We ran r2SCAN+U on Ca3CoO6 [C2] and found that its electrons per atom (filled shells, Co 3d) is 6.8, its band centre from the valence band top (filled shells, Co 3d) is -4.59 eV, its electrons per atom (filled shells, O 2p) is 5.0 and its band centre from the valence band top (filled shells, O 2p) is -2.09 eV.
When WTi2Mg [P4/mmm, no. 123] is calculated with r2SCAN, the electrons per atom (filled shells, Ti 3d) is 3.0, the band centre from the Fermi level (filled shells, Ti 3d) is -1.48 eV, the electrons per atom (filled shells, W 5d) is 5.3 and the band centre from the Fermi level (filled shells, W 5d) is -1.90 eV.
When BaPd2Ge2 [P4/nmm] is calculated with r2SCAN, the electrons per atom (filled shells, Ge 4p) is 3.0 and the band centre from the Fermi level (filled shells, Ge 4p) is -2.77 eV.
We ran r2SCAN on InPaGe2O8 [I-4m2] and found that its electrons per atom (filled shells, In 5s) is 0.5, its band centre from the valence band top (filled shells, In 5s) is -4.94 eV, its electrons per atom (filled shells, In 5p) is 0.7, its band centre from the valence band top (filled shells, In 5p) is -3.17 eV, its electrons per atom (filled shells, Pa 6d) is 1.5 and its band centre from the valence band top (filled shells, Pa 6d) is -3.10 eV.
We ran r2SCAN+rVV10 on CdCu2GeTe3Se [Cm, no. 8] and found that its electrons per atom (filled shells, Cu 3d) is 9.8, its band centre from the valence band top (filled shells, Cu 3d) is -2.37 eV, its electrons per atom (filled shells, Cd 4d) is 10, its band centre from the valence band top (filled shells, Cd 4d) is -9.14 eV, its electrons per atom (filled shells, Ge 4s) is 1.5 and its band centre from the valence band top (filled shells, Ge 4s) is -9.74 eV.
We ran r2SCAN+rVV10 on ScCe2K3Se6 [C2/m, no. 12] and found that its electrons per atom (filled shells, Se 4p) is 4.9 and its band centre from the valence band top (filled shells, Se 4p) is -2.79 eV.
When V5Sb4 [I4/m, no. 87] is calculated with r2SCAN, the electrons per atom (filled shells, V 3d) is 4.0, the band centre from the Fermi level (filled shells, V 3d) is -1.64 eV, the electrons per atom (filled shells, Sb 5s) is 1.7, the band centre from the Fermi level (filled shells, Sb 5s) is -9.73 eV, the electrons per atom (filled shells, Sb 5p) is 3.6 and the band centre from the Fermi level (filled shells, Sb 5p) is -3.15 eV.
When BaZn2Ge2 [I4/mmm] is calculated with r2SCAN, the electrons per atom (filled shells, Ge 4p) is 3.4 and the band centre from the Fermi level (filled shells, Ge 4p) is -2.60 eV.
We ran r2SCAN+rVV10 on C14H21N3OS [P-1, no. 2] and found that its electrons per atom (filled shells, C 2p) is 2.9, its band centre from the valence band top (filled shells, C 2p) is -4.43 eV, its electrons per atom (filled shells, H 1s) is 0.7, its band centre from the valence band top (filled shells, H 1s) is -5.42 eV, its electrons per atom (filled shells, O 2p) is 4.7 and its band centre from the valence band top (filled shells, O 2p) is -3.41 eV.
We ran r2SCAN+rVV10 on C20H22CuO4 [P-1] and found that its electrons per atom (filled shells, Cu 3d) is 9.2, its band centre from the valence band top (filled shells, Cu 3d) is -2.39 eV, its electrons per atom (filled shells, H 1s) is 0.7, its band centre from the valence band top (filled shells, H 1s) is -5.30 eV, its electrons per atom (filled shells, C 2p) is 2.8 and its band centre from the valence band top (filled shells, C 2p) is -5.26 eV.
When IrGe2 [Cmce, no. 64] is calculated with r2SCAN, the electrons per atom (filled shells, Ir 5d) is 8.0, the band centre from the Fermi level (filled shells, Ir 5d) is -3.31 eV, the electrons per atom (filled shells, Ge 4s) is 1.4, the band centre from the Fermi level (filled shells, Ge 4s) is -8.86 eV, the electrons per atom (filled shells, Ge 4p) is 2.6 and the band centre from the Fermi level (filled shells, Ge 4p) is -4.14 eV.
We ran r2SCAN on Co2LaB6 [Immm, no. 71] and found that its electrons per atom (filled shells, La 5d) is 2.0, its band centre from the Fermi level (filled shells, La 5d) is -4.60 eV, its electrons per atom (filled shells, La 4f) is 0.3, its band centre from the Fermi level (filled shells, La 4f) is -2.19 eV, its electrons per atom (filled shells, Co 3d) is 7.8 and its band centre from the Fermi level (filled shells, Co 3d) is -2.48 eV.
When La3Co2Ge4 [C2/m] is calculated with r2SCAN, the electrons per atom (filled shells, La 5d) is 2.2, the band centre from the Fermi level (filled shells, La 5d) is -2.43 eV, the electrons per atom (filled shells, La 4f) is 0.2, the band centre from the Fermi level (filled shells, La 4f) is -1.60 eV, the electrons per atom (filled shells, Co 3d) is 7.8 and the band centre from the Fermi level (filled shells, Co 3d) is -2.08 eV.
When ThU8O18 [P-1] is calculated with r2SCAN+U, the electrons per atom (filled shells, Th 6d) is 1.3, the band centre from the valence band top (filled shells, Th 6d) is -5.10 eV, the electrons per atom (filled shells, Th 5f) is 0.6, the band centre from the valence band top (filled shells, Th 5f) is -3.77 eV, the electrons per atom (filled shells, U 6d) is 1.4 and the band centre from the valence band top (filled shells, U 6d) is -5.10 eV.
When SnBaS2 [Pnma, no. 62] is calculated with r2SCAN+rVV10, the electrons per atom (filled shells, Ba 5p) is 6.0, the band centre from the valence band top (filled shells, Ba 5p) is -12.63 eV, the electrons per atom (filled shells, Sn 5s) is 1.8, the band centre from the valence band top (filled shells, Sn 5s) is -5.52 eV, the electrons per atom (filled shells, Sn 5p) is 1.9 and the electrons per atom (filled shells, S 3p) is 5.0.
We ran r2SCAN on GaZnCr4N2 [P-6m2, no. 187] and found that its electrons per atom (filled shells, Ga 4p) is 2.3, its band centre from the Fermi level (filled shells, Ga 4p) is -4.04 eV, its electrons per atom (filled shells, N 2p) is 4.2 and its band centre from the Fermi level (filled shells, N 2p) is -5.80 eV.